Computed values

Within r²SCAN, the (1 1 0) surface plane of Ga2GeS (space group I-42d, no. 122) (d_slab = 15.8 Å) is found to have a mean distance to the nearest neighbour of 2.405 Å, a distance between the film's outermost nuclei of 14.83 Å and a shortest distance between two atoms of 2.350 Å.

Within r²SCAN, the (1 0 0) surface plane of Ag3Mg4 (space group I4/mmm, no. 139) (d_slab = 6.6 Å) is found to have a mean distance to the nearest neighbour of 2.784 Å, a distance between the film's outermost nuclei of 5.713 Å and a shortest distance between two atoms of 2.772 Å.

Within r²SCAN, the (11-20) surface plane of Ga4BAs4Sb (space group R3m, no. 160) (d_slab = 5.9 Å) is found to have a mean distance to the nearest neighbour of 2.318 Å, a distance between the film's outermost nuclei of 5.069 Å and a shortest distance between two atoms of 1.734 Å.

The (1 0 0) surface plane of ordered Ta0.5Nb2.5W (space group I4/mmm, no. 139) (d_slab = 4.6 Å) was studied in r²SCAN, where its mean distance to the nearest neighbour equals 2.645 Å, its distance between the film's outermost nuclei equals 2.206 Å and its shortest distance between two atoms equals 2.595 Å.

The (10-10) surface of Y3PtGa3Sn2 (space group P-62m) (6.3 Å film) was studied in r²SCAN, where its mean distance to the nearest neighbour equals 2.785 Å, its distance between the film's outermost nuclei equals 4.755 Å and its shortest distance between two atoms equals 2.688 Å.

The (1 0 0) surface plane of RhFe2Cr (space group I4/mmm, no. 139) (d_slab = 7.2 Å) was studied in GGA-PBEsol (remark: doubtful), where its mean distance to the nearest neighbour equals 2.447 Å, its distance between the film's outermost nuclei equals 5.516 Å and its shortest distance between two atoms equals 2.388 Å.

Within r²SCAN, the (1 1 0) surface plane of Sn2Ag8Mg (space group C2/m, no. 12) (d_slab = 7.9 Å) is found to have a mean distance to the nearest neighbour of 2.817 Å, a distance between the film's outermost nuclei of 7.032 Å and a shortest distance between two atoms of 2.718 Å.

The (1 1 0) surface plane of Pb2HgBr4 (space group C2/m, no. 12) (d_slab = 4.2 Å) was studied in r²SCAN, where its mean distance to the nearest neighbour equals 2.866 Å, its distance between the film's outermost nuclei equals 3.525 Å and its shortest distance between two atoms equals 2.762 Å.

Within r²SCAN, the (001) surface of SrCu2In5 (space group C2/m) (8.1 Å film) is found to have a mean distance to the nearest neighbour of 2.702 Å, a distance between the film's outermost nuclei of 6.735 Å and a shortest distance between two atoms of 2.600 Å.

Within r²SCAN, the (110) surface of Ag2Sn3Se8 (space group C2/m) (13.0 Å film) is found to have a mean distance to the nearest neighbour of 2.538 Å, a distance between the film's outermost nuclei of 12.73 Å and a shortest distance between two atoms of 2.344 Å.

The (311) surface of W (space group Pm-3n) (3.6 Å film) was studied in r²SCAN, where its mean distance to the nearest neighbour equals 2.465 Å, its distance between the film's outermost nuclei equals 2.217 Å and its shortest distance between two atoms equals 2.390 Å.

The (1 0 0) surface plane of Rh3Ru (space group I4/mmm, no. 139) (d_slab = 7.5 Å) was studied in r²SCAN, where its mean distance to the nearest neighbour equals 2.595 Å, its distance between the film's outermost nuclei equals 5.624 Å and its shortest distance between two atoms equals 2.569 Å.